Relaxed structures from a DFT study of a free-standing 1.7 nm thick (110) film of AuAl2 (Fm-3m); 8 atomic layers

They can include metastable forms, forms that only their symmetry keeps from distorting, and reference structures, such as a clean host or a free molecule. Many lattices were held, and may come from another functional.

A film (16 Al and 8 Au atoms), relaxed in PBEsol:
24
Lattice="4.2457 0 0 0 6.0043 0 0 0 29.9" pbc="T T F"
Al 2.123 1.488 7.529
Al 2.123 4.516 7.529
Au 0 0 7.564
Al 0 1.51 9.641
Al 0 4.494 9.641
Au 2.123 3.002 9.657
Au 0 0 11.759
Al 2.123 1.489 11.77
Al 2.123 4.516 11.77
Al 0 1.496 13.889
Au 2.123 3.002 13.877
Al 0 4.508 13.889
Au 0 0 16.023
Al 2.123 1.506 16.011
Al 2.123 4.498 16.011
Al 0 1.513 18.13
Au 2.123 3.002 18.141
Al 0 4.491 18.13
Au 0 0 20.243
Al 2.123 1.492 20.259
Al 2.123 4.512 20.259
Au 2.123 3.002 22.336
Al 0 1.514 22.371
Al 0 4.49 22.371

A film (16 Al and 8 Au atoms), relaxed in r2SCAN:
24
Lattice="4.2457 0 0 0 6.0043 0 0 0 29.9" pbc="T T F"
Al 2.123 1.484 7.531
Al 2.123 4.521 7.531
Au 0 0 7.573
Al 0 1.514 9.645
Al 0 4.49 9.645
Au 2.123 3.002 9.654
Au 0 0 11.758
Al 2.123 1.479 11.776
Al 2.123 4.525 11.776
Al 0 1.503 13.893
Au 2.123 3.002 13.876
Al 0 4.502 13.893
Au 0 0 16.024
Al 2.123 1.5 16.007
Al 2.123 4.505 16.007
Al 0 1.523 18.124
Au 2.123 3.002 18.142
Al 0 4.481 18.124
Au 0 0 20.246
Al 2.123 1.488 20.255
Al 2.123 4.516 20.255
Au 2.123 3.002 22.327
Al 0 1.518 22.369
Al 0 4.486 22.369
